Computed values

r2SCAN on HSE06 geometries predicts that a Co atom occupying an Al lattice site in AlN (charge 0, spin 2, about Cs symmetry, nucleus: Co with 4 N at 1.93 to 1.96 Å, part of the defect and with the most spin) (remark: not checked against measurements) has a ⁵⁹Co NQCC of 182 MHz.

PBEsol on HSE06 geometries predicts that interstitial Co in diamond cubic Si (space group Fd-3m) (charge 0, spin 1/2, about D3d symmetry, nucleus: Co with 6 Si at 2.33 Å, part of the defect and with the most spin) (remark: not checked against measurements; not HSE06's ground state; another electronic state than HSE06's; not a gapped ground state in this method) has a ⁵⁹Co NQCC of 1.54 MHz.